First-principles data

* CuAlGeSe4 (I-4, #82), -2% biaxial strain in the (100) plane: PET-MAD-S 1.6 (machine-learned potential) strain energy E_s 4.156 meV per atom, average in-plane stress (σ_xx + σ_yy)/2 (tensile > 0) -1.452 GPa
* TaNbFe4In2 (R-3m), +2.4% biaxial strain in the (0001) plane: PBE strain energy E_s 17.86 meV per atom, average in-plane stress (σ_xx + σ_yy)/2 (tensile > 0) 8.332 GPa
* ordered Sn0.1Si0.4Ge0.5 (R3m, #160), -1.5% biaxial strain in the (10-10) plane: PET-OMat-S (machine-learned potential) strain energy E_s 4.898 meV per atom, average in-plane stress (σ_xx + σ_yy)/2 (tensile > 0) -2.275 GPa
* SnSSe (P2/m, #10), +3% uniaxial strain along [001], other dimensions held: PBE+D3(BJ) strain energy E_s 7.091 meV per atom, uniaxial tensile stress (negative in compression) 3.096 GPa
* In4O4SeS (P-6m2, #187), +1% biaxial strain in the (0001) plane, other dimensions held: r2SCAN strain energy E_s 2.630 meV per atom, average in-plane stress (σ_xx + σ_yy)/2 (tensile > 0) 2.868 GPa
* lonsdaleite (C), -4.5% biaxial strain in the (10-10) plane, other dimensions held: RPBE strain energy E_s 105.1 meV per atom, average in-plane stress (σ_xx + σ_yy)/2 (tensile > 0) -67.71 GPa
* In3P2As (P3m1, #156), -1% biaxial strain in the (0001) plane: GFN1-xTB (tight binding) strain energy E_s 1.788 meV per atom, average in-plane stress (σ_xx + σ_yy)/2 (tensile > 0) -1.079 GPa
* ζ-Nb4C3, -1.5% uniaxial strain along [11-20], other dimensions held: MACE-MPA-0 (machine-learned potential) strain energy E_s 4.062 meV per atom, uniaxial tensile stress (negative in compression) -7.006 GPa
* InGa5SbAs5 (P3m1), +1% biaxial strain in the (0001) plane: r2SCAN strain energy E_s 2.053 meV per atom, average in-plane stress (σ_xx + σ_yy)/2 (tensile > 0) 1.397 GPa
* Cd6SeSTe4 (P3, #143), +2.4% uniaxial strain along [1-100]: LDA strain energy E_s 2.171 meV per atom, uniaxial tensile stress (negative in compression) 0.998 GPa
* AlBN2 (P3m1, #156), -1.2% uniaxial strain along [0001]: PBE strain energy E_s 2.196 meV per atom, uniaxial tensile stress (negative in compression) -7.007 GPa
* Bi4AsTe4Cl (C2/m), -1% biaxial strain in the (100) plane: PET-MAD-S 1.6+D3(BJ) (machine-learned potential) strain energy E_s 1.240 meV per atom, average in-plane stress (σ_xx + σ_yy)/2 (tensile > 0) -0.618 GPa
* rutile TiO2, +2.4% uniaxial strain along [001], other dimensions held: PBE strain energy E_s 8.167 meV per atom, uniaxial tensile stress (negative in compression) 10.44 GPa
* ordered Zn0.5Cd0.5WO4 (P2, #3), +0.8% uniaxial strain along [100]: SevenNet-l3i5 (machine-learned potential) strain energy E_s 0.280 meV per atom, uniaxial tensile stress (negative in compression) 0.911 GPa
* ordered In1.5Ga1.5N2As (P3m1, #156), -0.5% biaxial strain in the (10-10) plane: PET-OMAD-S (machine-learned potential) strain energy E_s 0.449 meV per atom, average in-plane stress (σ_xx + σ_yy)/2 (tensile > 0) -0.852 GPa
* CdI2, sheet, +0.75% biaxial strain in its plane: WC strain energy E_s 0.712 meV per atom, mean in-plane 2D stress (positive = tensile) 0.277 N/m
* 2H delafossite CuGaO2, -1% biaxial strain in the (11-20) plane: PET-OMAD-S (machine-learned potential) strain energy E_s 2.654 meV per atom, average in-plane stress (σ_xx + σ_yy)/2 (tensile > 0) -3.952 GPa
* ScInGa2O6 (R3, #146), +3% biaxial strain in the (0001) plane: PBE (remark: doubtful) strain energy E_s 21.49 meV per atom
* rutile SnO2, -1% biaxial strain in the (001) plane: SevenNet-l3i5 (machine-learned potential) strain energy E_s 2.102 meV per atom, average in-plane stress (σ_xx + σ_yy)/2 (tensile > 0) -2.705 GPa
* WNbS3Se, free-standing 2D crystal, -1.5% uniaxial strain in its plane, at right angles to a shortest lattice vector: PET-OMat-S (machine-learned potential) strain energy E_s 2.130 meV per atom, uniaxial stress (tension positive) -1.436 N/m
* lautite (CuAsS) (Pnma, #62), -1% biaxial strain in the (001) plane: r2SCAN strain energy E_s 1.351 meV per atom, average in-plane stress (σ_xx + σ_yy)/2 (tensile > 0) -1.038 GPa
* InGaAlSb3 (P3m1, #156), +0.75% uniaxial strain along [1-100]: PW91 strain energy E_s 0.334 meV per atom, uniaxial tensile stress (negative in compression) 0.462 GPa
* Hf3Ti2N5 (C2/m), +1.5% biaxial strain in the (100) plane, other dimensions held: PET-OMAD-S (machine-learned potential) strain energy E_s 8.681 meV per atom, average in-plane stress (σ_xx + σ_yy)/2 (tensile > 0) 8.217 GPa
* beta1-Ni3Si, -1% biaxial strain in the (001) plane: GFN1-xTB (tight binding) strain energy E_s 0.189 meV per atom, average in-plane stress (σ_xx + σ_yy)/2 (tensile > 0) -0.772 GPa
* zeta-Nb2O5, -1.5% uniaxial strain along [100]: SevenNet-0 (machine-learned potential) strain energy E_s 1.604 meV per atom, uniaxial tensile stress (negative in compression) -2.672 GPa
* ordered MgSn0.5Si0.5O3 (R3, #146), +3% uniaxial strain along [0001]: PBEsol strain energy E_s 6.308 meV per atom, uniaxial tensile stress (negative in compression) 6.976 GPa
* ScMg2Se3F (P-6m2, #187), +3% biaxial strain in the (0001) plane: CHGNet 0.3.0 (machine-learned potential) strain energy E_s 8.886 meV per atom, average in-plane stress (σ_xx + σ_yy)/2 (tensile > 0) 2.156 GPa
* 3R-LaCuO2, +0.75% biaxial strain in the (0001) plane: r2SCAN strain energy E_s 1.080 meV per atom, average in-plane stress (σ_xx + σ_yy)/2 (tensile > 0) 1.262 GPa
* ordered Hf0.5Zr0.5GeO4 (I-4, #82), +1.6% biaxial strain in the (001) plane, other dimensions held: PBE strain energy E_s 9.262 meV per atom, average in-plane stress (σ_xx + σ_yy)/2 (tensile > 0) 8.517 GPa
* Hf3ZrO8 (P-4m2), +1% biaxial strain in the (100) plane: SevenNet-0 (machine-learned potential) strain energy E_s 1.518 meV per atom, average in-plane stress (σ_xx + σ_yy)/2 (tensile > 0) 2.073 GPa
* spinel Mg2GeO4, +2% biaxial strain in the (110) plane: PET-MAD-S 1.6+D3(BJ) (machine-learned potential) strain energy E_s 8.787 meV per atom, average in-plane stress (σ_xx + σ_yy)/2 (tensile > 0) 6.943 GPa
* Sc5InN6 (C2/m, #12), +1% biaxial strain in the (001) plane: PBE strain energy E_s 2.585 meV per atom, average in-plane stress (σ_xx + σ_yy)/2 (tensile > 0) 3.615 GPa